Relaxed structures from a DFT study of Sr on Al's site in GaAl3P4 (P-43m)

They can include metastable forms and reference structures, such as a clean host or a free molecule. Learned potentials proposed many of the starting structures, and made any amorphous part.

A periodic cell (Al35Ga12P48Sr, charge +1, atomic moments summing to 1.1 μB), relaxed in r2SCAN:
96
Lattice="5.4726 10.9453 5.4726 5.4726 5.4726 -10.9453 -5.4726 10.9453 -5.4726" pbc="T T T"
P 1.36 15.058 -12.324
P 1.787 20.883 -11.915
Al 2.723 13.705 -10.958
Ga -0.026 16.383 -10.931
Al 2.837 19.074 -10.85
P 3.686 9.939 -9.995
P 6.837 12.294 -9.57
P 1.316 12.366 -9.611
P -1.391 15.031 -9.557
P 4.103 15.038 -9.578
P 1.36 17.763 -9.571
P 4.146 20.542 -9.536
Sr 5.422 8.673 -8.17
Al 2.611 11.03 -8.186
Al -0.022 13.699 -8.201
Al 5.472 13.68 -8.212
Al 2.734 16.396 -8.207
Al 0.003 19.14 -8.203
Al 5.471 19.113 -8.212
Al 2.739 21.892 -8.185
Al 5.472 24.628 -8.212
P -1.345 12.298 -6.872
P 4.11 12.292 -6.854
P 6.797 20.537 -6.888
P 1.373 9.55 -6.839
P 1.373 15.034 -6.84
P 6.838 15.036 -6.845
P 4.098 17.767 -6.846
P 1.369 20.514 -6.848
P 4.095 23.276 -6.84
P 3.985 6.72 -6.736
Al 8.107 19.067 -5.58
Ga 0.001 10.939 -5.48
Al -2.716 13.626 -5.494
Al 2.73 13.663 -5.468
Al 8.22 13.703 -5.464
Ga 0.008 16.404 -5.473
Ga 5.467 16.4 -5.473
Al 2.739 19.144 -5.484
Ga 5.444 21.89 -5.484
Al 2.703 8.149 -5.442
Ga 5.452 11.024 -5.357
P -4.029 12.239 -4.179
P 1.333 6.825 -4.068
P -1.354 9.567 -4.123
P 4.102 9.55 -4.11
P 1.374 12.293 -4.102
P -1.368 15.023 -4.114
P 4.096 15.035 -4.112
P 9.584 15.058 -4.101
P 1.381 17.773 -4.117
P 6.835 17.764 -4.094
P 4.105 20.51 -4.116
P 6.861 12.374 -4.041
Al -0.001 8.23 -2.753
Al -2.733 10.924 -2.768
Al -2.611 16.498 -2.767
Al 0.043 19.169 -2.765
Al 2.745 21.884 -2.751
Al 2.726 5.46 -2.734
Al 2.734 10.92 -2.734
Al 0.01 13.671 -2.737
Al 5.432 13.692 -2.697
Al 2.734 16.403 -2.742
Al 8.186 16.375 -2.713
Al 5.465 19.145 -2.744
P 1.37 4.075 -1.37
P 4.104 6.822 -1.372
P -1.403 6.889 -1.419
P 1.37 9.56 -1.363
P -1.362 12.294 -1.386
P 4.081 12.294 -1.365
P 1.369 15.039 -1.37
P 6.806 15.029 -1.352
P 4.102 17.775 -1.383
P 1.388 20.511 -1.393
P -1.308 17.844 -1.349
Ga 0.034 5.548 -0.118
Al 2.746 8.192 -0.007
Ga 0.003 10.929 -0.002
Ga 5.468 10.934 -0.006
Al 2.728 13.669 0.002
Al 8.188 13.675 0.01
Ga 0.028 16.419 0.002
Ga 5.459 16.415 0.006
Al 2.748 19.15 -0.018
Ga 0.03 21.868 -0.011
P 4.103 9.561 1.362
P 1.37 12.294 1.367
P 6.83 12.298 1.369
P 4.093 15.038 1.367
P 1.375 17.801 1.362
Al 2.737 10.92 2.728
Al 5.463 13.671 2.725
Al 2.728 16.415 2.708
P 4.11 12.288 4.087

A periodic cell (Al35Ga12P48Sr, atomic moments summing to 0.5 μB), relaxed in r2SCAN:
96
Lattice="5.4726 10.9453 5.4726 5.4726 5.4726 -10.9453 -5.4726 10.9453 -5.4726" pbc="T T T"
P 1.359 15.056 -12.323
P 1.782 20.883 -11.912
Al 2.723 13.697 -10.959
Ga -0.034 16.395 -10.941
Al 2.827 19.097 -10.849
P 3.743 9.873 -9.926
P 6.829 12.285 -9.573
P 1.315 12.373 -9.602
P -1.394 15.041 -9.559
P 4.104 15.036 -9.577
P 1.361 17.763 -9.571
P 6.838 17.764 -9.577
P 4.146 20.528 -9.531
Sr 5.501 8.67 -8.173
Al -2.718 10.941 -8.223
Al 2.636 11.008 -8.225
Al -0.022 13.702 -8.212
Al 5.472 13.671 -8.21
Al 2.732 16.395 -8.206
Al 0.002 19.14 -8.206
Al 5.471 19.126 -8.21
Al 2.743 21.889 -8.19
Al 5.47 24.628 -8.212
P -1.341 12.308 -6.874
P 4.106 12.288 -6.854
P 6.795 20.517 -6.892
P 4.001 6.741 -6.756
P 1.377 9.56 -6.845
P 1.369 15.034 -6.836
P 6.838 15.036 -6.844
P 4.101 17.765 -6.848
P 1.368 20.513 -6.845
P 4.097 23.271 -6.838
Al 8.125 19.108 -5.562
Ga -0.01 5.471 -5.461
Al 2.709 8.151 -5.455
Ga 0.003 10.939 -5.487
Al -2.721 13.624 -5.496
Al 2.734 13.66 -5.473
Al 8.22 13.702 -5.459
Ga 0.002 16.404 -5.471
Ga 5.472 16.404 -5.467
Al 2.744 19.142 -5.485
Ga 5.465 21.887 -5.486
Ga 5.467 11.024 -5.363
P -4.013 12.217 -4.194
P 1.339 6.833 -4.069
P -1.351 9.569 -4.127
P 4.101 9.554 -4.11
P 1.372 12.298 -4.102
P -1.376 15.029 -4.109
P 4.094 15.036 -4.11
P 9.584 15.06 -4.102
P 1.382 17.773 -4.118
P 6.84 17.771 -4.1
P 4.11 20.51 -4.118
P 6.857 12.379 -4.033
Al -0.003 8.231 -2.756
Al -2.731 10.919 -2.769
Al 0.048 19.172 -2.764
Al 2.718 5.46 -2.73
Al 2.736 10.924 -2.735
Al 0.002 13.67 -2.736
Al 5.439 13.7 -2.692
Al 2.733 16.403 -2.738
Al 8.192 16.391 -2.713
Al -2.623 16.5 -2.744
Al 5.473 19.145 -2.742
P 1.363 4.084 -1.361
P 4.1 6.826 -1.37
P -1.398 6.898 -1.428
P 1.372 9.563 -1.364
P -1.372 12.298 -1.382
P 4.082 12.3 -1.363
P 1.365 15.038 -1.367
P 6.812 15.038 -1.351
P 4.103 17.775 -1.381
P -1.303 17.854 -1.354
P 1.394 20.512 -1.397
Ga -0.019 5.532 -0.099
Al 2.735 8.187 -0.001
Ga -0.002 10.931 -0.005
Ga 5.469 10.938 -0.003
Al 2.726 13.669 0.01
Al 8.193 13.678 0.008
Ga 0.016 16.418 0.008
Al 2.748 19.15 -0.015
Ga 0.03 21.869 -0.017
P 4.103 9.559 1.359
P 6.835 12.302 1.372
P 4.094 15.039 1.372
P 1.374 17.799 1.363
Al 2.74 10.923 2.73
Al 5.464 13.67 2.735
Al 2.723 16.411 2.722
P 4.103 12.291 4.092

A periodic cell (Al35Ga12P48Sr, charge +2, atomic moments summing to 1.6 μB), relaxed in r2SCAN:
96
Lattice="5.4726 10.9453 5.4726 5.4726 5.4726 -10.9453 -5.4726 10.9453 -5.4726" pbc="T T T"
P 1.368 15.039 -12.323
Al 2.733 13.698 -10.942
Ga 0.032 16.317 -10.87
Al 2.832 19.088 -10.863
P 3.746 9.916 -9.95
P 6.84 12.31 -9.574
P 1.312 12.359 -9.601
P 4.105 15.044 -9.577
P 1.365 17.768 -9.564
P 6.839 17.772 -9.574
P 6.838 23.269 -9.578
P -1.404 14.999 -9.526
P 4.139 20.541 -9.539
Al 2.627 11.042 -8.183
Al -0.021 13.682 -8.162
Al 5.475 13.687 -8.212
Al 2.744 16.398 -8.197
Al 0.005 19.14 -8.194
Al 5.469 19.12 -8.21
Al 2.731 21.878 -8.185
Al 5.462 24.617 -8.207
Sr 5.184 8.526 -7.93
P 6.792 20.541 -6.875
P 1.366 9.559 -6.845
P -1.379 12.303 -6.834
P 4.11 12.306 -6.846
P 1.375 15.038 -6.836
P 6.836 15.042 -6.84
P 4.097 17.78 -6.839
P 1.362 20.513 -6.836
P 4.088 23.266 -6.84
P 3.787 6.493 -6.531
P 7.22 9.897 -6.51
Al 8.119 19.09 -5.571
Ga -5.458 10.951 -5.467
Ga -0.008 10.95 -5.465
Al -2.75 13.657 -5.454
Al 2.731 13.675 -5.46
Al 8.211 13.692 -5.477
Ga 0.009 16.411 -5.473
Ga 5.458 16.401 -5.478
Al 2.732 19.145 -5.471
Ga 5.438 21.888 -5.474
Al 2.641 8.208 -5.381
Ga 5.463 11.025 -5.381
P 1.308 6.807 -4.052
P -1.373 9.578 -4.116
P 4.112 9.557 -4.109
P -4.094 12.292 -4.118
P 1.369 12.304 -4.101
P -1.359 15.034 -4.114
P 4.095 15.043 -4.102
P 9.581 15.044 -4.11
P 1.37 17.781 -4.108
P 6.829 17.775 -4.099
P 4.095 20.517 -4.103
P 6.861 12.36 -4.048
Al -2.751 10.95 -2.758
Al 8.122 16.312 -2.769
Al -2.626 16.494 -2.779
Al 0.033 19.176 -2.752
Al 2.731 5.464 -2.714
Al -0.023 8.247 -2.736
Al 2.723 10.929 -2.736
Al 0.004 13.678 -2.73
Al 5.416 13.671 -2.712
Al 2.725 16.413 -2.738
Al 5.453 19.145 -2.741
Al 2.733 21.887 -2.732
P 1.365 4.081 -1.37
P 4.103 6.832 -1.367
P -1.404 6.879 -1.41
P 1.368 9.564 -1.365
P -1.363 12.294 -1.38
P 4.079 12.286 -1.363
P 1.367 15.043 -1.369
P -1.317 17.837 -1.353
P 4.091 17.785 -1.374
P 1.373 20.524 -1.368
P 6.777 15.004 -1.335
Ga 0.044 5.551 -0.101
Al 2.744 8.204 -0.004
Ga 0.005 10.936 0
Ga 5.465 10.935 0.003
Al 2.72 13.666 -0.002
Al 8.185 13.657 0.013
Ga 0.017 16.418 -0.001
Ga 5.431 16.414 0.006
Al 2.731 19.156 -0.005
P 4.103 9.564 1.366
P 6.827 12.298 1.38
P 4.082 15.034 1.369
Al 2.732 10.923 2.726
Al 5.457 13.674 2.729
Al 2.721 16.413 2.715
P 4.099 12.293 4.09

A periodic cell (Al17Ga6P24Sr, charge +1, atomic moments summing to 1.1 μB), relaxed in r2SCAN with forces of up to 0.18 eV/Å left:
48
Lattice="-5.4726 -5.4726 5.4726 -5.4726 5.4726 5.4726 -5.4726 0 -10.9453" pbc="T T T"
P -9.547 4.077 -6.853
P -7.041 1.118 -6.627
Al -8.215 -2.792 -5.443
Ga -5.456 -0.086 -5.43
Al -8.268 2.681 -5.42
P -9.551 -4.153 -4.119
P -6.828 -1.439 -4.062
P -4.102 1.337 -4.104
P -12.301 4.089 -4.102
P -9.625 1.336 -4.041
Al -8.089 0.063 -2.769
Al -5.471 -2.739 -2.664
Al -2.731 -0.026 -2.742
Al -10.967 2.741 -2.708
Sr -11.163 -2.332 -2.517
P -4.09 -1.368 -1.357
P -12.31 1.344 -1.375
P -6.771 1.41 -1.356
P -9.566 4.082 -1.372
P -9.174 -1.033 -0.998
Ga -16.382 -0.015 0.013
Ga -5.444 -0.005 0.003
Al -8.187 2.746 -0.013
Al -8.113 -2.813 0.087
Ga -10.951 0.088 0.1
P -12.312 -1.396 1.34
P -6.807 -1.342 1.404
P -9.552 1.436 1.417
P -4.085 1.353 1.379
P -6.827 4.105 1.357
Al -10.927 -2.729 2.693
Al -2.763 -0.075 2.734
Al -13.691 -0.016 2.711
Al -8.194 0.023 2.732
Al -5.445 2.761 2.697
Al -5.509 -2.748 2.763
P -9.592 -1.35 4.047
P -6.838 -4.151 4.098
P -4.12 -1.436 4.107
P -12.315 1.332 4.103
P -6.83 1.427 4.051
Al -8.283 -2.812 5.369
Ga -5.419 0.061 5.366
Ga -10.948 -0.016 5.458
Al -8.189 2.749 5.47
P -7.21 -1.024 6.438
P -9.632 1.426 6.805
Al -8.319 0.095 8.207

A periodic cell (Al35Ga12P48Sr, charge +1, atomic moments summing to 1.1 μB), relaxed in r2SCAN:
96
Lattice="5.4726 10.9453 5.4726 5.4726 5.4726 -10.9453 -5.4726 10.9453 -5.4726" pbc="T T T"
Al -0.004 13.686 -13.676
P 4.064 12.359 -12.349
P 1.363 15.059 -12.318
Al 2.721 13.706 -10.947
Ga -0.014 16.365 -10.906
Ga 5.476 16.41 -10.94
Al 2.836 19.089 -10.854
P 3.712 9.94 -9.981
P 6.835 12.306 -9.566
P 1.307 12.372 -9.599
P 4.101 15.045 -9.574
P 1.363 17.771 -9.569
P 6.84 17.773 -9.567
P -1.392 15.024 -9.534
P 4.143 20.547 -9.53
Al -2.732 10.942 -8.209
Al 2.614 11.039 -8.189
Al -0.027 13.694 -8.176
Al 5.472 13.689 -8.207
Al 2.732 16.401 -8.202
Al 0.004 19.145 -8.2
Al 5.465 19.119 -8.204
Al 2.738 21.896 -8.179
Sr 5.316 8.639 -8.051
P 6.793 20.541 -6.88
P 1.377 9.557 -6.834
P -1.358 12.301 -6.849
P 4.109 12.3 -6.849
P 1.372 15.041 -6.831
P 6.838 15.042 -6.837
P 4.095 17.769 -6.84
P 1.368 20.517 -6.842
P 4.095 23.277 -6.832
P 3.923 6.649 -6.67
P 7.253 9.936 -6.464
Al 8.112 19.082 -5.572
Al -2.729 8.21 -5.479
Ga -5.442 10.943 -5.463
Ga -0.004 10.94 -5.469
Al -2.733 13.631 -5.468
Al 2.728 13.669 -5.462
Al 8.221 13.704 -5.462
Ga 0.006 16.413 -5.467
Ga 5.465 16.404 -5.467
Al 2.739 19.148 -5.476
Ga 5.443 21.89 -5.473
Al 2.682 8.155 -5.417
Ga 5.466 11.034 -5.361
P -1.368 9.576 -4.109
P 4.106 9.556 -4.113
P -4.073 12.287 -4.132
P 1.373 12.296 -4.099
P -1.362 15.027 -4.111
P 4.093 15.04 -4.105
P 9.583 15.059 -4.097
P 1.379 17.781 -4.109
P 6.836 17.77 -4.091
P 4.101 20.514 -4.103
P 1.315 6.828 -4.047
P 6.86 12.38 -4.034
Al -2.749 10.947 -2.765
Al -2.616 16.499 -2.774
Al 0.04 19.175 -2.753
Al 2.724 5.465 -2.722
Al -0.017 8.239 -2.735
Al 2.73 10.922 -2.733
Al 0.01 13.674 -2.731
Al 5.421 13.686 -2.693
Al 2.733 16.411 -2.734
Al 8.165 16.355 -2.719
Al 5.467 19.148 -2.736
P 1.369 4.074 -1.367
P 4.103 6.833 -1.367
P 1.367 9.567 -1.358
P -1.362 12.298 -1.379
P 4.074 12.292 -1.359
P 1.37 15.042 -1.366
P 4.101 17.783 -1.374
P 1.381 20.52 -1.375
P 6.793 15.017 -1.344
P -1.313 17.842 -1.347
Ga 0.045 5.549 -0.109
Al 2.743 8.201 0
Ga 5.468 10.939 0
Al 2.723 13.67 0.009
Al 8.19 13.676 0.019
Ga 0.025 16.421 0.005
Ga 5.455 16.416 0.012
P 4.106 9.565 1.366
P 6.831 12.302 1.377
P 4.089 15.04 1.372
P 1.37 17.803 1.371
Al 2.737 10.924 2.732
Al 5.458 13.672 2.731
Al 2.725 16.416 2.717
P 4.104 12.292 4.097

A periodic cell (Al17Ga6P24Sr, atomic moments summing to 0.5 μB), relaxed in r2SCAN with forces of up to 0.13 eV/Å left:
48
Lattice="-5.4726 -5.4726 5.4726 -5.4726 5.4726 5.4726 -5.4726 0 -10.9453" pbc="T T T"
P -6.94 1.238 -6.792
Al -8.167 -2.774 -5.573
Ga -5.536 -0.05 -5.483
Al -8.223 2.685 -5.525
P -9.325 -4.458 -4.459
P -6.89 -1.417 -4.083
P -4.111 1.329 -4.141
P -9.588 1.361 -4.131
Al -2.742 -0.02 -2.766
Al -8.115 0.127 -2.767
Al -10.928 2.738 -2.792
Sr -10.464 -2.674 -2.688
Al -5.5 -2.711 -2.695
P -12.278 1.355 -1.459
P -6.887 -4.114 -1.396
P -4.111 -1.362 -1.376
P -6.773 1.444 -1.37
P -9.594 4.095 -1.397
P -9.179 -0.929 -0.951
Ga -5.458 0.005 -0.013
Al -8.222 2.755 -0.022
Al -8.125 -2.754 0.098
Ga -11.001 0.107 0.077
P -12.271 -1.443 1.319
P -4.082 1.348 1.325
P -6.845 4.1 1.338
P -6.794 -1.342 1.42
P -9.585 1.449 1.419
Al -5.461 -2.762 2.749
Al -10.877 -2.73 2.698
Al -13.635 -0.105 2.686
Al -8.212 0.029 2.733
Al -2.754 -0.038 2.718
Al -5.466 2.703 2.652
P -4.095 4.029 3.998
P -6.86 -4.125 4.066
P -9.575 -1.351 4.066
P -4.118 -1.397 4.091
P -6.837 1.405 4.054
Ga -5.514 5.355 5.337
Al -8.213 -2.725 5.433
Ga -10.961 -0.011 5.445
Ga -5.511 0.01 5.42
Al -8.22 2.725 5.446
P -6.932 -1.288 6.715
P -9.608 1.379 6.805
P -6.853 4.08 6.806
Al -8.233 -0.007 8.135

A periodic cell (Al35Ga12P48Sr, atomic moments summing to 0.5 μB), relaxed in r2SCAN:
96
Lattice="5.4726 10.9453 5.4726 5.4726 5.4726 -10.9453 -5.4726 10.9453 -5.4726" pbc="T T T"
P 1.357 15.054 -12.317
P 4.064 17.798 -12.332
Ga 5.421 10.948 -10.966
Al 2.733 13.679 -10.962
Al 2.738 8.215 -10.942
Ga -0.059 16.39 -10.934
Ga 5.452 16.419 -10.949
Al 2.819 19.15 -10.823
P 4.033 9.637 -9.649
P 1.376 12.321 -9.597
P 6.826 12.313 -9.587
P 4.093 15.045 -9.584
P 1.351 17.779 -9.58
P 6.832 17.776 -9.582
P -1.376 15.015 -9.546
P 4.171 20.545 -9.509
Al 2.732 10.94 -8.242
Al 0.034 13.674 -8.238
Al 5.469 13.683 -8.212
Al 2.731 16.412 -8.214
Al 5.506 19.138 -8.178
Al 2.74 21.9 -8.185
Al 5.475 24.625 -8.216
Sr 5.961 8.23 -8.122
P 1.385 9.563 -6.856
P -1.303 12.292 -6.905
P 4.087 12.326 -6.851
P 4.105 17.775 -6.852
P 3.993 6.747 -6.759
P 1.366 15.047 -6.847
P 6.835 15.043 -6.845
P 1.369 20.515 -6.845
P 6.849 20.515 -6.844
P 4.109 23.27 -6.836
P 7.215 10.009 -6.406
Al -2.681 13.649 -5.575
Ga -0.005 5.47 -5.46
Al 2.712 8.171 -5.463
Ga 0.022 10.928 -5.493
Al 2.726 13.682 -5.471
Al 8.204 13.695 -5.462
Ga -0.02 16.395 -5.484
Ga 5.474 16.415 -5.467
Al 2.743 19.141 -5.488
Ga 5.482 21.885 -5.479
Ga 5.411 11.059 -5.359
P -3.829 11.967 -4.451
P 1.36 6.821 -4.076
P -1.304 9.52 -4.131
P 4.091 9.563 -4.103
P 1.363 12.308 -4.104
P -1.413 15.03 -4.096
P 4.099 15.043 -4.107
P 9.573 15.048 -4.103
P 1.375 17.752 -4.143
P 6.846 17.777 -4.104
P 4.115 20.504 -4.124
P 6.845 12.383 -4.025
Al -2.678 10.844 -2.765
Al 0.038 19.144 -2.799
Al 2.758 21.879 -2.764
Al 2.729 5.449 -2.732
Al 0.02 8.185 -2.73
Al 5.468 8.206 -2.732
Al 2.724 10.931 -2.734
Al -0.008 13.677 -2.742
Al 5.439 13.708 -2.685
Al 2.729 16.402 -2.745
Al 8.185 16.396 -2.715
Al -2.659 16.532 -2.741
Al 5.479 19.142 -2.741
P 1.353 4.094 -1.368
P 4.092 6.833 -1.374
P -1.379 6.862 -1.396
P 1.356 9.578 -1.362
P 4.081 12.3 -1.366
P 1.358 15.042 -1.37
P 4.104 17.766 -1.386
P -1.303 17.855 -1.355
P 1.401 20.466 -1.443
P 6.82 15.036 -1.345
Ga -0.035 21.788 -0.11
Al 2.729 8.205 -0.005
Ga 5.469 10.939 -0.006
Al 2.726 13.672 0.002
Al 8.203 13.674 0.009
Ga 0.024 16.429 0.008
Al 2.753 19.137 -0.019
P 4.102 9.568 1.357
P 6.838 12.301 1.367
P 4.095 15.036 1.367
P 1.387 17.795 1.372
Al 2.73 10.929 2.725
Al 5.469 13.667 2.73
Al 2.739 16.407 2.736
P 4.088 12.304 4.084

A periodic cell (Al17Ga6P24Sr, atomic moments summing to 0.5 μB), relaxed in r2SCAN with forces of up to 0.23 eV/Å left:
48
Lattice="-5.4726 -5.4726 5.4726 -5.4726 5.4726 5.4726 -5.4726 0 -10.9453" pbc="T T T"
P -7.018 1.171 -6.725
Al -8.222 -2.808 -5.501
Ga -5.525 -0.072 -5.474
Al -8.271 2.669 -5.49
P -9.497 -4.27 -4.241
P -6.873 -1.436 -4.08
P -9.628 1.34 -4.09
P -4.125 1.329 -4.132
Al -2.748 -0.024 -2.756
Al -8.097 0.109 -2.786
Al -5.501 -2.724 -2.681
Al -10.962 2.726 -2.746
Sr -10.793 -2.485 -2.499
P -4.115 -1.368 -1.368
P -12.312 1.341 -1.416
P -6.772 1.43 -1.365
P -9.588 4.081 -1.386
P -9.096 -0.923 -0.908
Ga -5.452 0.004 0.004
Al -8.211 2.753 -0.017
Al -8.1 -2.802 0.111
Ga -10.99 0.103 0.096
P -12.308 -1.432 1.318
P -6.845 4.103 1.345
P -6.803 -1.338 1.426
P -9.575 1.444 1.422
P -4.097 1.354 1.358
Al -10.908 -2.718 2.688
Al -13.686 -0.059 2.676
Al -2.782 -0.071 2.727
Al -8.21 0.028 2.748
Al -5.475 2.728 2.684
Al -5.495 -2.769 2.768
P -6.875 -4.141 4.087
P -9.594 -1.359 4.054
P -4.139 -1.423 4.106
P -12.344 1.334 4.082
P -6.841 1.411 4.067
P -4.115 4.059 4.05
Al -8.25 -2.749 5.418
Ga -5.516 -0.001 5.417
Ga -5.486 5.411 5.423
Ga -10.954 -0.014 5.453
Al -8.22 2.727 5.466
P -7.034 -1.236 6.651
P -9.631 1.394 6.818
P -6.855 4.074 6.827
Al -8.273 0.01 8.152

A periodic cell (Al35Ga12P48Sr, atomic moments summing to 0.5 μB), relaxed in r2SCAN:
96
Lattice="5.4726 10.9453 5.4726 5.4726 5.4726 -10.9453 -5.4726 10.9453 -5.4726" pbc="T T T"
P 4.073 12.332 -12.335
P 1.357 15.055 -12.325
P 4.08 17.778 -12.334
Ga 5.419 10.945 -10.979
Al 2.716 13.68 -10.96
Ga -0.053 16.349 -10.92
Ga 5.459 16.409 -10.948
Al 2.847 19.123 -10.835
P 3.993 9.663 -9.678
P 1.347 12.338 -9.591
P 6.82 12.308 -9.593
P 4.091 15.038 -9.585
P 1.347 17.777 -9.596
P 6.829 17.77 -9.577
P -1.395 15.006 -9.532
P 4.162 20.548 -9.514
Al 2.702 10.949 -8.256
Al 0 13.665 -8.212
Al 5.466 13.676 -8.214
Al 2.726 16.404 -8.222
Al 5.495 19.132 -8.181
Al 2.735 21.895 -8.178
Al 8.198 21.877 -8.209
Al 5.464 24.627 -8.212
Sr 5.676 8.325 -7.862
P 1.37 9.566 -6.855
P -1.34 12.298 -6.874
P 4.085 12.311 -6.858
P 1.363 15.042 -6.852
P 4.09 17.772 -6.857
P 9.56 17.771 -6.851
P 6.829 15.041 -6.847
P 1.36 20.511 -6.844
P 6.829 20.513 -6.848
P 4.1 23.267 -6.834
P 3.857 6.617 -6.669
P 7.304 10.043 -6.397
Ga 0 10.928 -5.488
Al -2.728 13.635 -5.519
Al 2.721 13.673 -5.477
Al 8.21 13.7 -5.47
Ga -0.007 16.406 -5.488
Ga 5.461 16.41 -5.473
Al 2.739 19.141 -5.482
Al 8.196 19.155 -5.482
Ga 5.473 21.885 -5.476
Al 2.661 8.166 -5.441
Ga 5.431 11.06 -5.369
P -3.986 12.161 -4.261
P 1.324 6.821 -4.052
P -1.335 9.54 -4.121
P 4.091 9.559 -4.122
P 1.357 12.306 -4.108
P -1.386 15.031 -4.119
P 4.086 15.038 -4.111
P 9.575 15.048 -4.109
P 1.373 17.763 -4.128
P 6.828 17.773 -4.113
P 4.106 20.508 -4.118
P 6.851 12.382 -4.028
Al -2.723 10.894 -2.791
Al -2.631 16.531 -2.788
Al 0.044 19.167 -2.779
Al 2.749 21.88 -2.751
Al 2.714 5.45 -2.725
Al -0.021 8.196 -2.724
Al 5.465 8.202 -2.74
Al 2.713 10.924 -2.744
Al -0.01 13.676 -2.74
Al 5.411 13.686 -2.692
Al 8.133 16.345 -2.745
Al 2.73 16.405 -2.74
Al 5.47 19.139 -2.741
P 1.35 4.09 -1.363
P 4.09 6.835 -1.379
P 1.352 9.567 -1.37
P 4.064 12.283 -1.366
P 1.36 15.038 -1.371
P 4.098 17.772 -1.378
P -1.306 17.852 -1.36
P 1.391 20.493 -1.409
P 6.782 15.008 -1.346
Ga 0.005 21.848 -0.05
Al 2.725 8.201 -0.007
Ga 5.464 10.937 0.001
Al 2.72 13.666 0.007
Al 8.19 13.669 0.008
Ga 0.025 16.427 0.003
Ga 5.454 16.411 0.015
Al 2.743 19.144 -0.011
P 4.097 9.562 1.359
P 6.832 12.299 1.372
P 4.086 15.032 1.372
P 1.376 17.794 1.374
Al 2.733 10.929 2.732
Al 5.46 13.665 2.74

A periodic cell (Al17Ga6P24Sr, charge +2, atomic moments summing to 1.6 μB), relaxed in r2SCAN:
48
Lattice="-5.4726 -5.4726 5.4726 -5.4726 5.4726 5.4726 -5.4726 0 -10.9453" pbc="T T T"
P -7.192 0.977 -6.495
Al -8.168 -2.729 -5.497
Ga -5.397 -0.093 -5.398
Al -8.307 2.746 -5.396
P -9.395 -4.306 -4.288
P -6.836 -1.416 -4.058
P -9.633 1.349 -4.054
Al -8.121 0.076 -2.764
Al -5.45 -2.739 -2.676
Al -2.724 -0.022 -2.748
Al -10.965 2.756 -2.721
Sr -11.077 -2.719 -2.577
P -4.089 -1.352 -1.362
P -12.302 1.359 -1.389
P -6.787 1.416 -1.364
P -9.562 4.089 -1.383
P -9.271 -1.089 -1.091
Ga -5.463 0 -0.016
Al -8.194 2.741 -0.011
Al -8.126 -2.779 0.061
Ga -10.957 0.076 0.059
P -12.276 -1.412 1.332
P -6.836 4.113 1.343
P -9.558 -4.114 1.37
P -6.813 -1.331 1.389
P -9.561 1.426 1.397
P -4.098 1.369 1.353
Al -10.909 -2.736 2.716
Al -5.505 -2.743 2.732
Al -13.625 -0.054 2.74
Al -2.812 -0.093 2.667
Al -8.2 0.024 2.723
Al -5.475 2.744 2.677
P -6.84 -4.121 4.086
P -4.138 -1.413 4.117
P -9.585 -1.335 4.054
P -12.307 1.35 4.099
P -6.844 1.421 4.057
P -4.087 4.063 4.054
Al -8.265 -2.774 5.386
Ga -5.454 0.064 5.396
Ga -5.487 5.427 5.413
Ga -10.936 -0.009 5.463
Al -8.204 2.743 5.462
P -7.115 -1.105 6.556
P -9.618 1.419 6.808
P -6.828 4.092 6.824
Al -8.287 0.08 8.208

A periodic cell (Al35Ga12P48Sr, charge +2, atomic moments summing to 1.6 μB), relaxed in r2SCAN:
96
Lattice="5.4726 10.9453 5.4726 5.4726 5.4726 -10.9453 -5.4726 10.9453 -5.4726" pbc="T T T"
P 1.372 15.04 -12.319
Al 2.744 13.696 -10.941
Ga 0.032 16.327 -10.867
Al 2.821 19.106 -10.872
P 3.773 9.906 -9.92
P 1.338 12.343 -9.602
P 4.108 15.05 -9.576
P 1.369 17.776 -9.564
P -1.389 14.993 -9.527
P 4.139 20.54 -9.543
Al 2.655 11.03 -8.166
Al 0.006 13.677 -8.178
Al 5.477 13.693 -8.209
Al 2.747 16.406 -8.199
Al 0.007 19.147 -8.195
Al 5.472 19.125 -8.213
Al 2.735 21.882 -8.19
Al 5.471 24.617 -8.208
Sr 5.297 8.378 -8.063
P -1.354 12.295 -6.854
P 6.801 20.537 -6.879
P 1.369 9.562 -6.842
P 4.11 12.323 -6.838
P 1.379 15.043 -6.839
P 6.841 15.047 -6.839
P 4.103 17.783 -6.84
P 1.368 20.517 -6.837
P 4.098 23.265 -6.842
P 3.8 6.516 -6.535
P 7.172 9.88 -6.538
Al 8.128 19.101 -5.565
Ga 0.002 10.948 -5.465
Al -2.707 13.673 -5.492
Al 2.734 13.686 -5.458
Al 8.209 13.69 -5.476
Ga 0.011 16.415 -5.48
Ga 5.463 16.407 -5.476
Al 2.737 19.148 -5.475
Ga 5.452 21.887 -5.477
Al 2.725 24.602 -5.463
Al 2.662 8.222 -5.389
Ga 5.452 11.019 -5.395
P -3.981 12.186 -4.226
P 1.331 6.808 -4.063
P -1.346 9.551 -4.12
P 4.112 9.569 -4.099
P 1.371 12.31 -4.101
P 6.86 12.355 -4.054
P -1.357 15.042 -4.113
P 4.102 15.049 -4.099
P 9.585 15.043 -4.109
P 1.378 17.776 -4.115
P 6.837 17.778 -4.099
P 4.105 20.515 -4.109
Al 8.13 16.322 -2.763
Al -2.641 16.491 -2.774
Al 0.028 19.158 -2.766
Al 2.745 5.466 -2.721
Al 0.001 8.229 -2.732
Al -2.707 10.912 -2.745
Al 2.725 10.936 -2.732
Al 0.006 13.68 -2.732
Al 5.425 13.672 -2.716
Al 2.731 16.413 -2.737
Al 5.461 19.147 -2.74
Al 2.74 21.883 -2.744
P 1.37 4.087 -1.371
P 4.106 6.839 -1.368
P -1.394 6.873 -1.406
P 1.37 9.57 -1.364
P -1.361 12.301 -1.378
P 4.083 12.294 -1.362
P 1.369 15.045 -1.369
P -1.321 17.832 -1.354
P 4.103 17.78 -1.376
P 1.385 20.498 -1.392
P 6.79 15.002 -1.34
Ga 0.052 5.552 -0.086
Al 2.748 8.213 -0.004
Ga 0.008 10.94 0.002
Ga 5.469 10.938 -0.001
Al 2.725 13.671 -0.003
Ga 0.016 16.417 -0.002
Ga 5.447 16.414 0.004
Al 2.741 19.144 -0.007
Ga 0.008 21.858 -0.035
P 1.373 6.849 1.372
P 4.108 9.57 1.367
P 1.371 12.304 1.37
P 6.833 12.3 1.376
P 4.092 15.037 1.367
P 1.37 17.793 1.367
Al 2.734 10.928 2.726
Al 5.465 13.675 2.726
Al 2.729 16.412 2.716
P 4.105 12.298 4.09
